First-principles data

Crystal & Case & Method & Remark & Result \\
\hline
Cl-substituted, OH-terminated amorphous SiO2 (rearranged, 2.8 OH nm⁻² replaced) & 1.45 nm² slab cell & r2SCAN+rVV10 & a rebuilt layer, which a real surface needn't reach; from a provisional projection; one patch of a glass that a learned potential made & bond-averaged ICOHP before surface treatment for the retained back bonds to oxygen of a raised surface silicon atom binding 1 added Cl -9.03 eV; avg. intact Si-O back-bond ICOHP (after modification, lifted surface Si bonded to 1 added Cl) -8.76 eV \\
HF-exposed hydroxylated m-HfO2(001) (starting surface 7.6 bridging OH/nm², HF uptake 0.9 per nm²) & 1.05 nm² slab cell & r2SCAN+rVV10 & from a provisional projection & initial mean ICOHP of intact Hf–O backbonds, surface Hf later bonded to 1 added F -5.05 eV; back-bond strength as mean ICOHP after modification, intact Hf–O bonds of surface Hf bonded to 1 added F -4.33 eV \\
Cl-substituted, OH-terminated amorphous InGaZnO4 (rearranged, 3.4 OH nm⁻² replaced) & 1.16 nm² slab cell & r2SCAN+rVV10 & a rebuilt layer, which a real surface needn't reach; from a provisional projection; one patch of a glass that a learned potential made & initial mean ICOHP of intact Ga–O backbonds, surface Ga later bonded to 1 added Cl -5.78 eV; back-bond strength as mean ICOHP after modification, intact Ga–O bonds of surface Ga bonded to 1 added Cl -5.94 eV \\
HCl-adsorbed anatase TiO2(101) (5.2 HCl/nm², initially bare) & 1.16 nm² slab cell & r2SCAN+rVV10 & from a provisional projection & initial mean ICOHP of intact Ti–O backbonds, surface Ti later bonded to 1 added Cl -4.78 eV; back-bond strength as mean ICOHP after modification, intact Ti–O bonds of surface Ti bonded to 1 added Cl -4.01 eV \\
m-ZrO2(-111), initially bare, θ(HBr) = 1.5 nm⁻² & 1.33 nm² slab cell & r2SCAN+rVV10 & from a provisional projection & initial mean ICOHP of intact Zr–O backbonds, surface Zr later bonded to 1 added Br -4.45 eV; back-bond strength as mean ICOHP after modification, intact Zr–O bonds of surface Zr bonded to 1 added Br -3.98 eV \\
initially clean (0001) facet of α-phase Al2O3 with HBr adsorbed to a surface density of 7.3 × 10¹⁴ molecules/cm² & 1.37 nm² slab cell & r2SCAN+rVV10 & a rebuilt layer, which a real surface needn't reach; from a provisional projection & initial mean ICOHP of intact Al–O backbonds, surface Al later bonded to 1 added Br -6.94 eV; back-bond strength as mean ICOHP after modification, intact Al–O bonds of surface Al bonded to 1 added Br -5.75 eV \\
initially adsorbate-free β-Ga2O3(010) surface in a rearranged configuration, at an adsorbed HCl loading of 7.3/nm² & 1.37 nm² slab cell & r2SCAN+rVV10 & a rebuilt layer, which a real surface needn't reach; from a provisional projection & bond-averaged ICOHP before surface treatment for the retained back bonds to oxygen of a raised surface gallium atom binding 3 added Cl -6.73 eV; avg. intact Ga-O back-bond ICOHP (after modification, lifted surface Ga bonded to 3 added Cl) -4.30 eV \\
H/ZnO(10-10) (wurtzite, 6.0 H nm⁻² on the clean surface) & 1.34 nm² slab cell & r2SCAN+rVV10 & from a provisional projection & initial mean ICOHP of intact Zn–O backbonds, surface Zn later bonded to 1 added H -2.41 eV; back-bond strength as mean ICOHP after modification, intact Zn–O bonds of surface Zn bonded to 1 added H -1.52 eV \\